Computed values

| Crystal | Space group | Functional | Result |
|---|---|---|---|
| Y2Zn6In | P-3m1, no. 164 | r2SCAN | Zn-site Vzz 2.54 ×10²¹ V/m²; EFG asymmetry parameter η at the Zn site 0.64; magnitude of the Zn quadrupole coupling constant 7.51 MHz; highest-frequency Zn NQR line 2.11 MHz; In-site Vzz 4.08 ×10²¹ V/m²; EFG asymmetry parameter η at the In site 0.00 |
| Rb4K3LiBr8 | R-3m, no. 166 | r²SCAN+rVV10 | K-site Vzz 0.78 ×10²¹ V/m²; EFG asymmetry parameter η at the K site 0.67; magnitude of the K quadrupole coupling constant 1.13 MHz; highest-frequency K NQR line 0.606 MHz; Li-site Vzz 0.01 ×10²¹ V/m²; EFG asymmetry parameter η at the Li site 0.02 |
| TlGdW2O8 | C2/c, no. 15 | r2SCAN | W-site Vzz 29.7 ×10²¹ V/m²; EFG asymmetry parameter η at the W site 0.84 |
| Fe2AlGe | P4/mmm, no. 123 | r2SCAN | Ge-site Vzz 2.23 ×10²¹ V/m²; EFG asymmetry parameter η at the Ge site 0.00; magnitude of the Ge quadrupole coupling constant 10.6 MHz; highest-frequency Ge NQR line 1.76 MHz |
| Sc3Pd2Si3 | Cmcm, no. 63 | r2SCAN | Pd-site Vzz 4.84 ×10²¹ V/m²; EFG asymmetry parameter η at the Pd site 0.56; magnitude of the Pd quadrupole coupling constant 77.2 MHz; highest-frequency Pd NQR line 22.0 MHz |
| Sr2Pt4Si3Sb | P-4m2, no. 115 | r2SCAN | Sr-site Vzz 2.78 ×10²¹ V/m²; EFG asymmetry parameter η at the Sr site 0.39; magnitude of the Sr quadrupole coupling constant 20.5 MHz; highest-frequency Sr NQR line 3.38 MHz; Sb-site Vzz -19.7 ×10²¹ V/m²; EFG asymmetry parameter η at the Sb site 0.00 |
| MgAu4Al2 | P63/mmc | r2SCAN | Mg-site Vzz 2.69 ×10²¹ V/m²; EFG asymmetry parameter η at the Mg site 0.00; magnitude of the Mg quadrupole coupling constant 12.9 MHz; highest-frequency Mg NQR line 3.88 MHz; Al-site Vzz -1.86 ×10²¹ V/m²; EFG asymmetry parameter η at the Al site 0.00 |
| YAgZn4 | F-43m, no. 216 | r2SCAN | Y-site Vzz 0.00 ×10²¹ V/m²; Ag-site Vzz 0.00 ×10²¹ V/m²; Zn-site Vzz -1.26 ×10²¹ V/m²; EFG asymmetry parameter η at the Zn site 0.00; magnitude of the Zn quadrupole coupling constant 3.72 MHz; highest-frequency Zn NQR line 1.12 MHz |
| GaTi4N2S | P-6m2 | r2SCAN | Ga-site Vzz -15.3 ×10²¹ V/m²; EFG asymmetry parameter η at the Ga site 0.00; magnitude of the Ga quadrupole coupling constant 63.3 MHz; highest-frequency Ga NQR line 31.6 MHz; N-site Vzz 0.13 ×10²¹ V/m²; EFG asymmetry parameter η at the N site 0.00 |
| CsMnPuF6 | P312, no. 149 | r²SCAN+U | Cs-site Vzz -3.29 ×10²¹ V/m²; EFG asymmetry parameter η at the Cs site 0.26; magnitude of the Cs quadrupole coupling constant 0.273 MHz; highest-frequency Cs NQR line 0.058 MHz; Mn-site Vzz 0.81 ×10²¹ V/m²; EFG asymmetry parameter η at the Mn site 0.55 |
| YSc2AlN | P4/mmm, no. 123 | r2SCAN | Y-site Vzz -12.9 ×10²¹ V/m²; EFG asymmetry parameter η at the Y site 0.00; Sc-site Vzz -8.01 ×10²¹ V/m²; EFG asymmetry parameter η at the Sc site 0.01; magnitude of the Sc quadrupole coupling constant 42.6 MHz; highest-frequency Sc NQR line 9.13 MHz |
| Ti6C2O2N | C2/m | r2SCAN | C-site Vzz 0.33 ×10²¹ V/m²; EFG asymmetry parameter η at the C site 0.02; O-site Vzz -0.52 ×10²¹ V/m²; EFG asymmetry parameter η at the O site 0.25; magnitude of the O quadrupole coupling constant 0.323 MHz; highest-frequency O NQR line 0.096 MHz |
| RbSO2F | P21/m | r2SCAN | F-site Vzz 17.0 ×10²¹ V/m²; EFG asymmetry parameter η at the F site 0.03 |
| PbZnIn2O6 | R3 | r2SCAN | Pb-site Vzz 12.1 ×10²¹ V/m²; EFG asymmetry parameter η at the Pb site 0.00; Zn-site Vzz 3.25 ×10²¹ V/m²; EFG asymmetry parameter η at the Zn site 0.00; magnitude of the Zn quadrupole coupling constant 9.59 MHz; highest-frequency Zn NQR line 2.88 MHz |
| AgAsSe | Pnma, no. 62 | r²SCAN+rVV10 | Ag-site Vzz 3.41 ×10²¹ V/m²; EFG asymmetry parameter η at the Ag site 0.88; As-site Vzz -15.1 ×10²¹ V/m²; EFG asymmetry parameter η at the As site 0.22; magnitude of the As quadrupole coupling constant 113 MHz; highest-frequency As NQR line 57.2 MHz |
| Ca2IrGa7 | P-4m2 | r2SCAN | Ca-site Vzz -0.81 ×10²¹ V/m²; EFG asymmetry parameter η at the Ca site 0.08; magnitude of the Ca quadrupole coupling constant 0.799 MHz; highest-frequency Ca NQR line 0.171 MHz |
| Ca2CoSi2O7 | P-421m | r²SCAN+U | Ca-site Vzz -2.85 ×10²¹ V/m²; EFG asymmetry parameter η at the Ca site 0.50; magnitude of the Ca quadrupole coupling constant 2.81 MHz; highest-frequency Ca NQR line 0.588 MHz; Co-site Vzz 1.04 ×10²¹ V/m²; EFG asymmetry parameter η at the Co site 0.00 |
| NiSn6Bi | C2/m, no. 12 | r2SCAN | Bi-site Vzz 24.6 ×10²¹ V/m²; EFG asymmetry parameter η at the Bi site 0.61; magnitude of the Bi quadrupole coupling constant 251 MHz; highest-frequency Bi NQR line 40.6 MHz |
| HfRhGe | Pnma, no. 62 | r2SCAN | Hf-site Vzz -9.09 ×10²¹ V/m²; EFG asymmetry parameter η at the Hf site 0.13; magnitude of the Hf quadrupole coupling constant 740 MHz; highest-frequency Hf NQR line 158 MHz; Rh-site Vzz -3.47 ×10²¹ V/m²; EFG asymmetry parameter η at the Rh site 0.79 |
| Nb2Co2AlSb | I-42d | r2SCAN | Nb-site Vzz -2.99 ×10²¹ V/m²; EFG asymmetry parameter η at the Nb site 0.89; magnitude of the Nb quadrupole coupling constant 23.2 MHz; highest-frequency Nb NQR line 3.60 MHz; Co-site Vzz 3.24 ×10²¹ V/m²; EFG asymmetry parameter η at the Co site 0.94 |
| Pt12Ga3Ge | P4/mmm, no. 123 | r2SCAN | Ge-site Vzz 0.39 ×10²¹ V/m²; EFG asymmetry parameter η at the Ge site 0.00; magnitude of the Ge quadrupole coupling constant 1.84 MHz; highest-frequency Ge NQR line 0.307 MHz |
| CdNi(TeO3)2 | P1, no. 1 | r²SCAN+U | Cd-site Vzz 10.3 ×10²¹ V/m²; EFG asymmetry parameter η at the Cd site 0.47; Ni-site Vzz -2.65 ×10²¹ V/m²; EFG asymmetry parameter η at the Ni site 0.85; magnitude of the Ni quadrupole coupling constant 10.4 MHz; highest-frequency Ni NQR line 5.79 MHz |
| FeRh3 | Cmmm, no. 65 | r2SCAN | Fe-site Vzz 0.30 ×10²¹ V/m²; EFG asymmetry parameter η at the Fe site 0.41 |
| Cs2LiNd(BO3)2 | Pbcm, no. 57 | r2SCAN | Cs-site Vzz 7.72 ×10²¹ V/m²; EFG asymmetry parameter η at the Cs site 0.78; magnitude of the Cs quadrupole coupling constant 0.640 MHz; highest-frequency Cs NQR line 0.128 MHz; Li-site Vzz 0.116 ×10²¹ V/m²; EFG asymmetry parameter η at the Li site 0.55 |